Calculated properties

Q: What does HSE06 hybrid DFT give for the platinum interstitial (Pt_i) in alpha-aluminum(III) oxide (R-3c, No. 167) (in its lowest form at each charge) (remark: not checked against measurements)?
A: The minimum principal component of the elastic dipole tensor for q = 0 (positive = expansive) is 33.5 eV, the median of the three elastic dipole tensor eigenvalues for the defect with charge 0 (positive when the crystal tends to expand) is 36.5 eV and the largest eigenvalue of the defect force-dipole tensor at charge 0 (positive when the defect expands the lattice) is 48.6 eV.

Task: estimate the HSE06 hybrid DFT result for platinum replacing silicon (Pt_Si) in 4H-carborundum (in its lowest form at each charge) (remark: not checked against measurements).
Answer: lowest of the three principal elastic dipole components, charge +1, Fermi level pinned to the VBM (positive = lattice dilation) 7.2 eV, middle eigenvalue of the elastic dipole tensor, charge state +1, E_F at the valence band maximum (positive for lattice expansion) 7.2 eV and most positive principal value of the elastic dipole tensor for charge state +1, Fermi level pinned at the VBM (positive for an expansive defect) 11.5 eV